First-principles data

[r²SCAN] amorphous InGaZnO4 cooled from the melt at 3 K/ps, In atom (bonded to 6 O; to 5 O without the defect; 2.53 Å from the defect) at interstitial H (charge -1; as a hydroxyl; nearest metals In at 2.3 Å, Ga at 2.5 Å, In at 2.5 Å, Ga at 2.8 Å and Zn at 3.0 Å) (remark: such values missed their lab check, which had only other elements; a learned potential made the glass; metals trap two of the electrons, and in HSE06 such forms are almost never as stable as charge +1): nuclear quadrupole interaction constant C_Q(¹¹⁵In) = 361 MHz, EFG asymmetry parameter η = 0.04